Simulation summary

perovskite SrZrO3 with 1 C for Zr in 8 formula units, stress-free, space group P1, pseudocubic axes a ≤ b ≤ c
functional: r2SCAN+rVV10
remark: not checked against measurements
unit cell parameter a: 4.088 angstrom
length of lattice vector b: 4.090 angstrom
lattice parameter c: 4.106 angstrom
Vf.u.: 68.63 Å³
mean octahedron–anion–octahedron bond angle: 153.8 °
max(abs(α − 90°), abs(β − 90°), abs(γ − 90°)): 1.1 °

sphalerite-structure AlN:(Sr,Ti) with 4.17 at.% Sr and 4.17 at.% Ti relative to all cations, stress-free, one quasi-random Al44Sr2Ti2N48 cell
functional: PBEsol
remark: not checked against measurements
a lattice parameter: 4.431 angstrom

layered hexagonal (held flat) ZnO with Co on 4.17% of the cation sites, stress-free, one quasi-random Zn46Co2O48 cell
functional: r2SCAN+rVV10
remark: not checked against measurements
a lattice parameter: 3.413 angstrom
lattice constant c: 4.441 angstrom

(Zn, Sb) co-doped anatase TiO2 (4 Zn_Ti + 8 Sb_Ti in 12 f.u.), lowest arrangement found, stress-free, space group Cm, the ideal anatase cell's axes a ≤ b
functional: LDA
remark: not checked against measurements
unit cell parameter a: 3.905 angstrom
length of lattice vector b: 3.922 angstrom
lattice parameter c: 9.804 angstrom
Vf.u.: 37.55 Å³
max(abs(α − 90°), abs(β − 90°), abs(γ − 90°)): 0.2 °

layered hexagonal (held flat) ZnS with Cd on 4.17% of the cation sites, stress-free, one quasi-random Zn46Cd2S48 cell
functional: LDA
remark: not checked against measurements
a lattice parameter: 3.921 angstrom
lattice constant c: 5.612 angstrom

zinc blende Al0.75Sc0.25N with Ca on 8.33% of the cation sites and Ti on 8.33% of the cation sites, stress-free, one quasi-random Al28Sc12Ti4Ca4N48 cell
functional: PBEsol
remark: not checked against measurements
a lattice parameter: 4.578 angstrom

SrZrO3 (perovskite, 8 f.u.) with Bi-for-Sr substitution (×2) and Sr vacancy (×1), lowest arrangement found, stress-free, space group Pm, pseudocubic axes a ≤ b ≤ c
functional: PBEsol
remark: not checked against measurements
unit cell parameter a: 4.076 angstrom
length of lattice vector b: 4.077 angstrom
lattice parameter c: 4.102 angstrom
Vf.u.: 68.16 Å³
mean octahedron–anion–octahedron bond angle: 154.0 °
max(abs(α − 90°), abs(β − 90°), abs(γ − 90°)): 0.3 °

layered hexagonal (held flat) AlN with Hf on 6.25% of the cation sites and compensating vacancies on 2.08% of the cation sites, clamped to the wurtzite phase's (0001) plane at 0% biaxial strain, one quasi-random Al44Hf3N48 cell
functional: r2SCAN+rVV10
remark: not checked against measurements
a lattice parameter: 3.138 angstrom
lattice constant c: 4.486 angstrom

Al3Ta (I4/mmm), D022 structure, under a constant hydrostatic pressure of 8 GPa
functional: PBEsol
unit-cell parameter a: 3.766 angstrom
lattice parameter c: 8.352 angstrom

lanthanum-doped zinc blende ZnO, 8.33% of cation sites, with vacancy compensation on 4.17% of cation sites, stress-free, one quasi-random Zn42La4O48 cell
functional: PBEsol
remark: not checked against measurements
a lattice parameter: 4.595 angstrom

rutile TiO2 with 1 Er for Ti and 1 F for O in 16 formula units, lowest arrangement found, stress-free, space group Cm, the ideal rutile cell's axes a ≤ b
functional: r2SCAN+rVV10
remark: not checked against measurements; the rutile cell can't hold a distortion that may lower it
unit cell parameter a: 4.614 angstrom
length of lattice vector b: 4.614 angstrom
lattice parameter c: 2.984 angstrom
Vf.u.: 31.76 Å³
max(abs(α − 90°), abs(β − 90°), abs(γ − 90°)): 0.2 °

wurtzite GaN with Be on 8.33% of the cation sites and Hf on 8.33% of the cation sites, stress-free, one quasi-random Ga40Be4Hf4N48 cell
functional: r2SCAN+rVV10
remark: not checked against measurements
a lattice parameter: 3.185 angstrom
lattice constant c: 5.146 angstrom

layered hexagonal phase of ZnO with a beryllium cation fraction of 8.33%, constrained to stay flat, clamped to the wurtzite phase's (0001) plane at -2% biaxial strain, one quasi-random Zn44Be4O48 cell
functional: r2SCAN
remark: not checked against measurements
a lattice parameter: 3.124 angstrom
lattice constant c: 5.406 angstrom

layered hexagonal GaN co-doped with 8.33 cat% Mg and 8.33 cat% Zr, held flat, clamped to the wurtzite phase's (0001) plane at +2% biaxial strain, one quasi-random Ga40Mg4Zr4N48 cell
functional: PBEsol
remark: not checked against measurements
a lattice parameter: 3.301 angstrom
lattice constant c: 4.811 angstrom

zb-ZnS:Mg with Mg on 8.33% of cation sites, stress-free, one quasi-random Zn44Mg4S48 cell
functional: r2SCAN+rVV10
remark: not checked against measurements
a lattice parameter: 5.392 angstrom

layered hexagonal AlN co-doped with 16.7 cat% Ca and 16.7 cat% Si, held flat, clamped to the wurtzite phase's (0001) plane at -1% biaxial strain, one quasi-random Al32Ca8Si8N48 cell
functional: LDA
remark: not checked against measurements
a lattice parameter: 3.130 angstrom
lattice constant c: 4.778 angstrom

layered hexagonal AlN co-doped with 8.33 cat% B and 8.33 cat% Gd, held flat, stress-free, one quasi-random Al40B4Gd4N48 cell
functional: PBEsol
remark: not checked against measurements
a lattice parameter: 3.324 angstrom
lattice constant c: 4.299 angstrom

rock salt AlN with P on 4.17% of the anion sites, stress-free, Al48P2N46 cell
functional: r2SCAN+rVV10
remark: not checked against measurements
a lattice parameter: 4.088 angstrom

zinc blende Al0.75Sc0.25N with As on 4.17% of the anion sites, stress-free, one quasi-random Al36Sc12N46As2 cell
functional: PBEsol
remark: not checked against measurements
a lattice parameter: 4.543 angstrom

cubic rocksalt (B1) ZnO with lithium and yttrium substituting 4.17% and 4.17% of the cations, respectively, stress-free, one quasi-random Zn44Li2Y2O48 cell
functional: r2SCAN+rVV10
remark: not checked against measurements
a lattice parameter: 4.279 angstrom

perovskite CaTiO3 with 4 Ca replaced by Na and 4 Ti by Ta in a supercell of 8 formula units, one quasi-random cell, stress-free, space group P1, pseudocubic axes a ≤ b ≤ c
functional: LDA
remark: not checked against measurements
unit cell parameter a: 3.801 angstrom
length of lattice vector b: 3.814 angstrom
lattice parameter c: 3.816 angstrom
Vf.u.: 55.32 Å³

AsIn (F-43m), under a constant hydrostatic pressure of 4 GPa
functional: PBEsol
unit-cell parameter a: 5.963 angstrom
expt.: AsIn (cubic, F-43m) at ambient pressure: a = 6.06 Å

cubic rocksalt (B1) GaN with lithium and silicon substituting 4.17% and 8.33% of the cations, respectively, stress-free, one quasi-random Ga42Si4Li2N48 cell
functional: r2SCAN
remark: not checked against measurements
a lattice parameter: 4.200 angstrom

Sr4Ti3O10:La,Na (RP structure, 2 La_Sr and 2 Na_Sr per 2 f.u.), lowest arrangement found, stress-free, space group Pc, the ideal Ruddlesden-Popper cell's axes a ≤ b
functional: PBEsol
remark: not checked against measurements; the Ruddlesden-Popper cell can't hold tilts that may lower it; its symmetry isn't settled
unit cell parameter a: 3.852 angstrom
length of lattice vector b: 3.852 angstrom
lattice parameter c: 28.146 angstrom
Vf.u.: 208.79 Å³
mean octahedron–anion–octahedron bond angle: 165.1 °
max(abs(α − 90°), abs(β − 90°), abs(γ − 90°)): 0.1 °

layered hexagonal AlN co-doped with 16.7 cat% Zn and 16.7 cat% Zr, held flat, clamped to the wurtzite phase's (0001) plane at -1% biaxial strain, one quasi-random Al32Zn8Zr8N48 cell
functional: LDA
remark: not checked against measurements
a lattice parameter: 3.168 angstrom
lattice constant c: 4.641 angstrom

layered hexagonal phase of GaN with a chromium cation fraction of 4.17%, constrained to stay flat, stress-free, one quasi-random Ga46Cr2N48 cell
functional: r2SCAN
remark: not checked against measurements
a lattice parameter: 3.312 angstrom
lattice constant c: 4.711 angstrom

Pca2_1 HfO2:Sr with 3.12% Sr on the cation sublattice and 1.56% compensating plus 3.12% uncompensated V_O on the O sublattice, stress-free, one quasi-random Hf31SrO61 cell
functional: r2SCAN+rVV10
remark: not checked against measurements
a lattice parameter: 5.242 angstrom
unit-cell dimension along the b axis: 5.017 angstrom
lattice constant c: 5.052 angstrom

zinc blende AlN with Sr on 12.5% of the cation sites and Zr on 12.5% of the cation sites, stress-free, one quasi-random Al36Sr6Zr6N48 cell
functional: r2SCAN
remark: not checked against measurements
a lattice parameter: 4.588 angstrom

La/H co-substituted polar orthorhombic ZrO2, La at 3.12% of the cation sublattice and H at 1.56% of the anion sublattice, stress-free, one quasi-random Zr31LaO63H cell
functional: PBEsol
remark: not checked against measurements
a lattice parameter: 5.267 angstrom
unit-cell dimension along the b axis: 5.067 angstrom
lattice constant c: 5.089 angstrom

layered hexagonal (held flat) Al0.75Sc0.25N with O on 6.25% of the anion sites and compensating vacancies on 2.08% of the cation sites, clamped to the wurtzite phase's (0001) plane at -1% biaxial strain, one quasi-random Al35Sc12N45O3 cell
functional: r2SCAN+rVV10
remark: not checked against measurements
a lattice parameter: 3.189 angstrom
lattice constant c: 4.517 angstrom

sphalerite-structure AlN:(Li,Si) with 12.5 at.% Li and 25 at.% Si relative to all cations, stress-free, one quasi-random Al30Si12Li6N48 cell
functional: LDA
remark: not checked against measurements
a lattice parameter: 4.299 angstrom

La/Cl co-substituted polar orthorhombic ZrO2, La at 6.25% of the cation sublattice and Cl at 3.12% of the anion sublattice, stress-free, one quasi-random Zr30La2O62Cl2 cell
functional: PBEsol
remark: not checked against measurements
a lattice parameter: 5.318 angstrom
unit-cell dimension along the b axis: 5.116 angstrom
lattice constant c: 5.132 angstrom